DFT results

## CrMnRh4Ga2 [P4/mmm]
r²SCAN results
shear modulus: 90.2 GPa
modulus of elasticity: 236 GPa
Poisson's ratio ν: 0.31
D$_{calc}$: 10 g/cm³
hydrostatic bulk modulus: 204 GPa
universal anisotropic index: 0.72

## monoclinic K$_2$Ni(CO$_3$)$_2$·4H$_2$O [P2$_1$/c]
r²SCAN+U+rVV10 results
CBM effective mass: 43.00 m_0

## hexagonal Sc$_7$Ni$_3$ [P6$_3$mc]
r²SCAN results
EFG tensor eigenvalue V$_{zz}$ for Ni: 6.72 ×10²¹ V/m²
nickel electric field gradient (EFG) asymmetry parameter: 0.19
magnitude of C$_Q$(Ni): 26.3 MHz
maximum nickel nuclear quadrupole resonance (NQR) frequency: 13.2 MHz

## cubic UPuRuPd [F$\bar{4}$3m]
r²SCAN results
Pu 5f electron count per atom (filled states): 5.4
mean energy of the filled plutonium 5f states measured from the Fermi level: -1.22 eV
Ru 4d electron count per atom (filled states): 7.1
mean energy of the filled ruthenium 4d states measured from the Fermi level: -2.35 eV
Pd 4d electron count per atom (filled states): 9.0
mean energy of the filled palladium 4d states measured from the Fermi level: -3.84 eV

## Rb2NbI5Br [I4mm]
r²SCAN+rVV10 results
magnitude of C$_Q$(Nb): 53.5 MHz
maximum niobium nuclear quadrupole resonance (NQR) frequency: 8.92 MHz
EFG tensor eigenvalue V$_{zz}$ for Br: 11.6 ×10²¹ V/m²
bromine electric field gradient (EFG) asymmetry parameter: 0.00
magnitude of C$_Q$(Br): 86.5 MHz
maximum bromine nuclear quadrupole resonance (NQR) frequency: 43.3 MHz

## rhombohedral Mg$_3$Ag$_2$In$_3$ [R32]
r²SCAN results
real part of the dielectric function at 633 nm: -22
ε$_2$ at 633 nm: 34

## K2MnPo2 [Ibam]
r²SCAN+rVV10 results
K 3p electron count per atom (filled states): 6.0
DOS-weighted average of E − E$_{VBM}$ over occupied K 3p states: -13.96 eV
Mn 3d electron count per atom (filled states): 5.4
DOS-weighted average of E − E$_{VBM}$ over occupied Mn 3d states: -2.72 eV
Po 6p electron count per atom (filled states): 5.1
DOS-weighted average of E − E$_{VBM}$ over occupied Po 6p states: -1.29 eV

## tetragonal Fe$_5$Si [P4/mmm]
r²SCAN results
spectral width of the indefinite-permittivity range: 0.00 eV
mean interband ε″ (800–2500 nm): 42

## orthorhombic MnFeSn [Cmcm]
r²SCAN results
d ln M/d ln V: 0.57
hydrostatic bulk modulus: 97.4 GPa

## trigonal Mg$_2$In$_2$Se$_4$S [P$\bar{3}$m1]
r²SCAN+rVV10 results
energy separation between the two highest valence bands: 0.00 eV

## tetragonal CaMgZn$_2$O$_4$ [I$\bar{4}$2m]
r²SCAN results
bulk modulus B: 105 GPa

## hexagonal SrCu$_3$Ga$_2$ [P6/mmm]
r²SCAN results
average Bader volume of Sr: 18.1 Å3
average Bader volume of Cu: 16.9 Å3
average Bader volume of Ga: 16.7 Å3